Calculated properties

DFT-r2SCAN run on Au2AgPd2Sn in P-4m2 finished: density of states within about 0.2 eV of the Fermi level = 0.340 states/eV per atom, Drude plasma energy (mean over directions) = 4.593 eV, Drude plasma energy (in the basal plane) = 4.541 eV, Drude plasma energy (along c) = 4.695 eV, resistivity times mean free path, ρλ (mean over directions) = 17.15 10⁻¹⁶ Ω m², resistivity times mean free path, ρλ (in the basal plane) = 18.32 10⁻¹⁶ Ω m²
DFT-PBEsol run on AgV4GaC2 in P-6m2 finished: density of states within about 0.2 eV of the Fermi level = 0.507 states/eV per atom, shear modulus (Hill average) = 103.8 GPa, Young's modulus (Hill average) = 262.1 GPa, elastic constant C11 = 355.8 GPa, elastic constant C12 = 95.07 GPa, elastic constant C13 = 109.2 GPa
MACE-MPA-0 (machine-learned potential) run on LiPd2H in Fd-3m finished: volume = 15.6 Å³/atom
DFT-PBEsol run on SrBi2SnO6 in R3 finished: formation energy = -1.73 eV/atom
DFT-HSE06 run on Ba3La in Fm-3m finished: elastic constant C44 = 13.11 GPa, Poisson's ratio (Hill average) = 0.191, longitudinal speed of sound in a polycrystal = 2.433 km/s, transverse speed of sound in a polycrystal = 1.503 km/s, elastic Debye temperature = 128.5 K
DFT (LDA) run on ordered AgCl0.75Br0.25 in I-42m, uniaxially strained by -1.5% along [001] finished: calculated smallest direct gap = 0.880 eV
MN15 run on HfGeO4 (hafnium germanate) in I41/a finished: calculated band gap = 8.28 eV
r2SCAN+D3(BJ) run on Si2TiS3Se3 in P3m1 finished: density of states within about 0.2 eV of the Fermi level = 0.083 states/eV per atom
GW (G₀W₀@r2SCAN) run on B4N3P in Cm, (001) in-plane biaxial strain of -1.5% finished: calculated band gap = 1.73 eV
WC run on NbWSiC3 in P3m1, (10-10) in-plane biaxial strain of +1.6% finished: density of states within about 0.2 eV of the Fermi level = 0.455 states/eV per atom
DFT (LDA) run on AgCuCdSiTe4 in I-4 finished: lowest optical phonon at the zone centre (negative if imaginary) = 35.54 cm⁻¹
DFT-r2SCAN run on BeCu2SiS4 in I-42m, (100) in-plane biaxial strain of +1% finished: lattice constant c = 10.70 Å, density = 3.626 g/cm³, mean distance to the nearest neighbour = 2.187 Å, shortest distance from Si to its first shell of neighbours = 2.162 Å, longest distance from Si to its first shell of neighbours = 2.162 Å, strain normal to the (100) plane = -1.120 %
DFT-PBEsol run on In2PSb in Pmc21 finished: volume = 29.7 Å³/atom
rVV10 run on Na2ScO6I in R-3 finished: volume = 12.1 Å³/atom
SCAN run on LiCd2InS4 in I-42m (remark: doubtful: it includes the strain energy of another functional's geometry) finished: formation energy = -0.98 eV/atom
SevenNet-0 (machine-learned potential) run on PtZnAgSb in F-43m (remark: without LO-TO splitting) finished: highest zone-center phonon frequency = 103 cm-1